DFT results

Ca, (0001) film, about 13 Å thick, with Cd for the outermost Ca by r2SCAN -> E_vac − E_F 3.45 eV
orthorhombic Sr2Fe3O3Se2 (space group #55), substitutional antimony impurity at the selenium site (SbSe), site fraction 1/8 by MS1 (remark: doubtful: it includes the strain energy of another functional's geometry) -> substitutional energy 2.00 eV
tetragonal Rh2AgZn3 (space group #123), (101)-oriented surface, 11.5 Å slab by WC -> density of states within about 0.2 eV of the Fermi energy 0.381 states/eV per atom
Mn3Rh2Pt (space group P-3m1), (10-10) surface, 11.1 Å film by HSE06 -> theoretical band gap 0.00 eV
tetragonal ScZrSi (space group #129), neutral silicon-site vacancy (VSi), 24-atom supercell, elemental reference states by PBEsol -> ΔE_f 3.20 eV
ScInS2 (space group R-3m), (11-20) surface, 5.5 Å film by PBEsol -> theoretical band gap 0.38 eV
tetragonal Ir5Rh4Co (space group #123) by PBEsol -> a-axis lattice constant 2.681 Å, c-axis length 18.73 Å, crystal density 17.66 g cm⁻³, average nearest-neighbour interatomic distance 2.646 Å, separation of the closest pair of atoms 2.564 Å
tetragonal Sc5SiSe4 (space group #87) by HSE06 -> theoretical band gap 0.00 eV
tetragonal UFe8Al4 (space group #139), substitutional cobalt impurity at the iron site (CoFe) (site 2 of 2), with 12.5% cobalt by rVV10 (remark: doubtful) -> density of states within about 0.4 eV of the Fermi energy 1.044 states/eV per atom, electron spin polarization in an energy window around E_F -14.29 %, maximum spin magnetic moment on a single atom 1.741 μ_B
B2 NiMn (space group #221), substitutional bismuth impurity at the nickel site (BiNi), site fraction 1/16 by r2SCAN+rVV10 -> density of states within about 0.4 eV of the Fermi energy 0.517 states/eV per atom, electron spin polarization in an energy window around E_F -38.42 %, total spin magnetic moment of the cell 75.47 μ_B, maximum spin magnetic moment on a single atom 3.898 μ_B
orthorhombic Ti3NSe (space group #63), (110)-oriented surface, 9.2 Å slab by HSE06 -> E_vac − E_F 3.50 eV
FrVTe2 (space group C2/c) by PBEsol+SOC -> density of states within about 0.2 eV of the Fermi energy 0.836 states/eV per atom, maximum spin magnetic moment on a single atom 1.982 μ_B, max. abs. orbital moment on a single atom 0.009 μ_B
orthorhombic ordered Cd0.5Zn0.5Te (space group #26) by bond-order (force field) -> average volume per atom 30.6 Å3/atom
cubic YPd3S4 (space group #223), substitutional phosphorus impurity at the sulfur site (PS), site fraction 1/16 by HISS -> density of states within about 0.4 eV of the Fermi energy 0.233 states/eV per atom
MgCdTe2 (space group R3m), (11-20) surface, 11.4 Å film by r2SCAN -> E_vac − E_VBM 5.74 eV
PdAu (space group C2/m), Zn substituting for Au, 1 in 18 by vdW-DF-C09 -> density of states within about 0.4 eV of the Fermi energy 0.840 states/eV per atom
rhombohedral InAl2N3 (space group #146), neutral aluminum-site vacancy (VAl) (site 2 of 2), supercell of 24 atoms by BLYP -> total spin magnetic moment of the cell 3.002 μ_B, maximum spin magnetic moment on a single atom 0.514 μ_B
Rh3Ga (space group Pmmn) by rev-vdW-DF2 -> density of states within about 0.2 eV of the Fermi energy 0.917 states/eV per atom
In8Sn3 (space group C2/m) by PBEsol -> density of states within about 0.4 eV of the Fermi energy 0.452 states/eV per atom
rhombohedral YNi4ZnSn2 (space group #166) by SevenNet-0 (machine-learned potential) (remark: without LO-TO splitting) -> top zone-centre optical mode 220 cm^-1
monoclinic Hf2PtGa2 (space group #12), substitutional yttrium impurity at the hafnium site (YHf) (10-fold site), site fraction 1/12 by optB88-vdW (remark: doubtful: it includes the strain energy of another functional's geometry) -> substitutional energy -0.12 eV
orthorhombic ordered Mg0.5Hg0.5Se (space group #33), (100)-oriented surface, 7.4 Å slab by HSE06 -> E_vac − E_VBM 6.37 eV
monoclinic Ba2Nb2O7 (space group #4), substitutional scandium impurity at the barium site (ScBa) (12-fold site), site fraction 1/8 by r2SCAN -> a-axis lattice constant 3.998 Å, cell length b 6.032 Å, c-axis length 13.90 Å, ΔV_atom/V_atom 0.475 %
trigonal BaMnWO6 (space group #149), (11-20)-oriented surface, 10.2 Å slab by PBEsol -> E_surf 0.82 J m⁻²
CoNi7Si2Ge2 (space group Pm), Ga substituting for Si (next to 10 Ni), 1 in 4 by LDA -> density of states within about 0.4 eV of the Fermi energy 0.478 states/eV per atom
tetragonal ordered Ge0.375Si0.625 (space group #115), neutral silicon-site vacancy (VSi) (next to 4 Si), supercell of 32 atoms by HSE06 -> theoretical occupied-unoccupied gap 0.000 eV
Zr3Au2In (space group P4/mmm), (101) surface, 12.0 Å film by PET-OMAD-S (machine-learned potential) -> E_surf 1.63 J m⁻²
Ir3Zn (space group P-6m2), (11-20) surface, 8.2 Å film by MACE-MPA-0 (machine-learned potential) -> E_surf 2.25 J m⁻²
TiNbO4 (space group Pmma), neutral O vacancy (next to 3 Ti), 24-atom cell, from the pure elements by r2SCAN -> ΔE_f 5.66 eV
Sr2FeMoO6 (space group I4/m), (100) surface, 8.3 Å film by MACE-MPA-0 (machine-learned potential) -> E_surf 0.88 J m⁻²
hexagonal La4MnOSe6 (space group #186) by MS-PBEl -> maximum spin magnetic moment on a single atom 4.346 μ_B
In3AlGa2As3Sb3 (space group P31m) by HSE06 -> average volume per atom 28.7 Å3/atom